Computed values

N dangling bond (backed by two Si) with O in place of the N near the interface of nitrided SiO2 on Si0.75Ge0.25(110) strained to Si, Si$_{0.75}$Ge$_{0.25}$ side of interface 2, d = 0.2 Å / hybrid DFT (HSE06) (remark: one site in one model; the defect moves or rebonds away from this site; not checked against measurements) / passivation reaction energy (negative if exothermic) exchanging atoms with O2 molecules and N2 molecules (Fermi level at mid-gap of Si0.75Ge0.25) -3.64 eV
an N dangling bond (backed by two Si) with O in place of the N near the interface of nitrided SiO2 on Si(001), 2.0 Å into the amorphous SiO2 from interface 2 / hybrid DFT (HSE06) (remark: one site in one model; not checked against measurements) / passivation reaction energy (negative if exothermic) exchanging atoms with O2 molecules and N2 molecules (Fermi level at mid-gap of Si) -4.47 eV
an N dangling bond (backed by two Al and one Ga) with O in place of the N near the interface of SiO2 on the polar faces of Al0.25Ga0.75N, 1.0 Å into the Al0.25Ga0.75N from interface 2, the N face, (000-1), of Al0.25Ga0.75N against SiO2 / hybrid DFT (HSE06) (remark: one site in one model; not checked against measurements) / passivation reaction energy (negative if exothermic) exchanging atoms with O2 molecules and N2 molecules (Fermi level at mid-gap of Al0.25Ga0.75N) -4.59 eV
N dangling bond (backed by two Si) with O in place of the N near the interface of Si4O5N2 on Si(001), d$_{int}$ = 4.5 Å (in a-Si$_{4}$O$_{5}$N$_{2}$, from interface #2) / HISS (remark: one site in one model; not checked against measurements) / passivation reaction energy (negative if exothermic) exchanging atoms with O2 molecules and N2 molecules (Fermi level at mid-gap of Si) -4.50 eV